DFT results

crystal, symmetry, case, theory, remark, result
alpha-Ta5Si3, I4/mcm, -, PBEsol, -, density of states within about 0.4 eV of the Fermi level 0.364 states/eV per atom
trigonal ZrSi5C3Ge3, No. 156, -, PBEsol, -, density of states within about 0.4 eV of the Fermi level 0.305 states/eV per atom
GdFe4Al8, I4/mmm, -0.8% biaxial strain in the (001) plane, r²SCAN, -, density of states within about 0.4 eV of the Fermi level 0.482 states/eV per atom; spin polarisation near the Fermi level -38.71 %; largest spin moment on one atom 6.965 μB
trigonal WTaS4, No. 164, -, PBE+D3(BJ), doubtful, density of states within about 0.4 eV of the Fermi level 0.319 states/eV per atom
rhombohedral Al4Hf3C6, No. 166, (0001) in-plane biaxial strain of -0.75%, r²SCAN, "doubtful: the k-mesh, or the interpolation on it, may be too coarse", density of states within about 0.4 eV of the Fermi level 0.128 states/eV per atom
monoclinic RuVO4, No. 14, (001) in-plane biaxial strain of -1%, PBEsol, -, "density of states within about 0.4 eV of the Fermi level 0.842 states/eV per atom; energy relative to the unstrained cell 3.000 meV/atom; mean in-plane stress, positive in tension -4.948 GPa"
cubic NbSTe, No. 216, -, PBE, -, density of states within about 0.4 eV of the Fermi level 0.673 states/eV per atom
Co3S4, Fd-3m, -, r²SCAN, -, density of states within about 0.4 eV of the Fermi level 0.652 states/eV per atom
hexagonal Sn2SSe3, No. 187, lattice fixed to that of W2SSe3, PBE+D3(BJ), -, density of states within about 0.4 eV of the Fermi level 0.566 states/eV per atom
orthorhombic ZrNbN2, No. 74, "ε_[100] = +1%, uniaxial", r²SCAN, -, "density of states within about 0.4 eV of the Fermi level 0.388 states/eV per atom; energy relative to the unstrained cell 1.173 meV/atom; uniaxial stress, positive in tension 3.503 GPa"
Ta3Nb4N7, C2/m, at 6 GPa, r²SCAN, -, density of states within about 0.4 eV of the Fermi level 0.361 states/eV per atom
thiospinel CuTi2S4, -, (001) in-plane biaxial strain of +1%, r²SCAN, doubtful, density of states within about 0.4 eV of the Fermi level 0.460 states/eV per atom